DFT results

AuPd<sub>3</sub> (I4/mmm), at 8 GPa by optB88-vdW → electronic density of states near the Fermi level (within about 0.2 eV) 1.576 states/eV per atom, average band velocity magnitude at E<sub>F</sub> 2.446 10⁵ m/s
Ru<sub>2</sub>WNbTa<sub>2</sub> (Cmmm) by mBEEF → electronic density of states near the Fermi level (within about 0.2 eV) 0.662 states/eV per atom